Relaxed structures from a DFT study of the aqueous cleavage of the Si-O bond of Si(OSiH3)(OH)2-OSiH3 (a cluster model of SiO2) by F⁻; 1 further explicit water

They can include metastable forms and fragments. Learned potentials proposed many of the starting structures.

The reactants' complex (1 F, 10 H, 5 O and 3 Si atoms, charge -1, singlet), relaxed in B3LYP-D4 in a continuum of water:
19
pbc="F F F"
O -1.392 0.762 0.327
Si -0.453 -0.47 -0.19
O -0.753 -1.866 0.568
O 1.13 -0.072 -0.015
Si 2.176 1.197 0.036
O -0.745 -0.661 -1.78
Si -0.114 -0.637 -3.299
F -1.072 -1.75 3.016
O -1.676 0.722 2.996
H -1.428 -0.252 3.096
H -0.878 -1.851 1.592
H 1.867 2.166 -1.044
H 2.08 1.882 1.348
H 3.547 0.667 -0.148
H -0.124 -2.012 -3.853
H 1.278 -0.125 -3.265
H -0.949 0.244 -4.148
H -1.518 0.84 1.313
H -0.978 1.215 3.452

The products' complex (1 F, 10 H, 5 O and 3 Si atoms, charge -1, singlet), relaxed in B3LYP-D4 in a continuum of water:
19
pbc="F F F"
O -0.531 1.725 0.235
Si 1.017 1.587 -0.178
O 1.278 1.273 -1.747
O 1.82 0.513 0.742
Si 1.868 -0.318 2.163
O -1.908 -0.223 -0.514
Si -1.783 -1.617 0.29
F 1.718 3.012 0.113
O -0.754 -0.027 -2.856
H -1.154 0.921 -0.045
H 0.544 0.803 -2.245
H 0.532 -0.313 2.805
H 2.289 -1.709 1.88
H 2.854 0.325 3.064
H -2.453 -2.746 -0.428
H -2.394 -1.558 1.654
H -0.36 -2.038 0.495
H -1.304 0.527 -3.43
H -1.28 -0.138 -1.999

An intermediate (1 F, 10 H, 5 O and 3 Si atoms, charge -1, singlet), relaxed in B3LYP-D4 in a continuum of water:
19
pbc="F F F"
O 1.248 0.227 1.68
Si -0.165 0.089 0.782
O -1.31 -1.088 1.141
O -0.463 1.193 -0.447
Si -1.169 2.673 -0.52
O 0.623 -1.001 -0.332
Si 1.012 -0.785 -1.905
F -0.968 1.181 1.926
O 1.236 -3.42 0.773
H 1.141 0.802 2.451
H -1.947 -0.793 1.806
H -0.468 3.668 0.33
H -2.601 2.627 -0.132
H -1.081 3.121 -1.933
H -0.179 -0.652 -2.784
H 1.757 -1.998 -2.338
H 1.894 0.39 -2.126
H 1.002 -2.542 0.382
H 0.436 -3.695 1.244
